DFT results

With r²SCAN, we obtain for Zr substituting for W in amorphous W36Si14N50 (avg. over sites) (remark: not checked against measurements; a learned potential made the glass; only 2 sites gave a value; sites were chosen for an easy hop of the host's atom) a solute–vacancy binding energy for an adjacent W vacancy (positive = attraction) of 0.61 eV and an activation energy of the vacancy hop relative to that of W itself (difference in barriers minus vacancy binding) of -1.06 eV.